With r2SCAN, we obtain for Pb_In in tetragonal CuInSiTe4 (I-4) (1 out of 5) a substitution energy of 1.02 eV.
Calculations on the monoclinic ordered In0.5Ga0.5AlO3(001) surface (C2/c) (film thickness 5.2 Å) with HSE06 yield a surface formation energy of 1.11 J/m².
Calculations on SrLaGaO4 (I4mm) with HSE06 yield an average volume per atom of 13.2 Å^3/atom.
With PBEsol, we obtain for Si_As in orthorhombic Sr5BiAs2 (Fmmm) (1 out of 8) an electronic density of states near the Fermi level (within about 0.4 eV) of 0.317 states/eV per atom.
With PBEsol, we obtain for the hexagonal Co2PdNi(11-20) surface (P-6m2) (film thickness 6.4 Å) a surface formation energy of 2.28 J/m².
Calculations on neutral Pt_Co (next to 2 Co, 8 Cu and 2 Pt) in orthorhombic Co2PtCu5 (Cmmm) (32-atom supercell, elemental reference states) with PBEsol yield a formation energy of -0.56 eV.
With LDA, we obtain for Fe_Nb in 2H-NbSe2 (P63/mmc) (1 out of 8) an electronic density of states near the Fermi level (within about 0.4 eV) of 0.567 states/eV per atom, a net μ_spin per cell of 0.002 μ_B and a largest atomic spin magnetic moment of 0.001 μ_B.
With PBEsol, we obtain for a (10-10) film of TaPd3 (about 14 Å thick ({10-10} on the underlying hexagonal axes)) a lattice parameter a of 4.606 Å, a unit cell dimension b of 5.477 Å, an average nearest-neighbor distance of 2.678 Å and a thickness excluding van der Waals radii of 12.58 Å.
With PET-MAD-S 1.6 (machine-learned potential), we obtain for Ag_Rh (site 1 of 3) in tetragonal ordered LaRh2Ge1.5Si0.5 (P-4m2) (1 out of 16) a substitution energy of 1.66 eV.
With LDA, we obtain for the cubic PbTe2(001) surface (Pa-3) (film thickness 15.3 Å) an electron affinity (EA) of 4.02 eV.
With HSE06, we obtain for As_Zn in monoclinic ZnWO4 (P2/c) (1 out of 4) a computed widest gap in the density of states around E_F of 2.313 eV, a computed E_gap (HOMO-LUMO) of 0.851 eV, a net μ_spin per cell of 1 μ_B and a largest atomic spin magnetic moment of 0.431 μ_B.
With PBEsol, we obtain for neutral V_Al in rhombohedral Ti2AgAl3 (R-3m) (24-atom simulation cell) an electronic density of states near the Fermi level (within about 0.4 eV) of 0.870 states/eV per atom and a spin polarization near E_F of -10.42 %.